DFT results

SevenNet-0 (machine-learned potential) predicts that LaRuP [P6$_3$/mmc, No. 194] has an average volume per atom of 21 Å³ per atom. vdW-DF2 gives In4P2AsSb [P3m1] (remark: without LO-TO splitting) an ω$_{max}$(Γ) of 270 cm^-1. DFT (r2SCAN) predicts that Pt$_5$In [P$\bar{6}$2m, No. 189] (-1.6% biaxial strain in the (0001) plane) has an average volume per atom of 16 Å³ per atom. BEEF-vdW gives ZrPtSe$_2$Te$_2$ [Pm, No. 6] a N(E) within ~0.4 eV of E$_F$ of 0.233 states/eV per atom. GFN1-xTB (tight binding) gives VTiCN [R3m] (at 7.5 GPa) an average volume per atom of 8 Å³ per atom. DFT (LDA) predicts that cubic ZrO2 [Fm-3m] has a static relative permittivity of 37. In experiments on ZrO2 (Fm-3m), the static permittivity is 27.2 (cubic). DD-r2SCANH predicts that SrCaAsCl [R3m, No. 160] has a calculated E$_{gap}$ of 2.6 eV. DFT-PBEsol predicts that NbTi$_2$ [Fd$\bar{3}$m, No. 227] has a lowest zone-center optical phonon frequency (negative if imaginary) of -85.01 cm^-1. DFT (r2SCAN) gives FrYSe2 [R-3m] (+1.6% uniaxial strain along [11-20]) (remark: without LO-TO splitting) an ω$_{max}$(Γ) of 200 cm^-1. DFT (LDA) gives Si2Ge3C [Imm2] (at 20 GPa) (remark: without LO-TO splitting) an ω$_{max}$(Γ) of 759 cm^-1. DFT-PBEsol gives Cs$_2$AuCdI [P4/nmm, No. 129] an average volume per atom of 45 Å³ per atom. r2SCAN+rVV10 gives PbZnS2 [Pmn21] (at 1 GPa) a distance from S to its farthest first-shell neighbor of 3.058 angstrom and a volumetric strain of -4.022 %. DFT-PBEsol gives HgCdZn6Se8 [P-42m] a bulk modulus K of 61 GPa. HISS gives BaIrNiCu [R3m, No. 160] (-0.8% biaxial strain in the (0001) plane) a calculated E$_{gap}$ of 0.0 eV. r2SCANh predicts that NaLiCdO$_2$ [P3m1, No. 156] (-3% biaxial strain in the (11-20) plane) has a calculated minimum direct band gap of 2.303 eV. B3LYP predicts that Ba$_3$SrAsSe$_2$I [Pm, No. 6] has a polycrystalline shear wave velocity of 2.017 km s⁻¹ and a Debye temperature derived from elastic moduli of 196.2 K.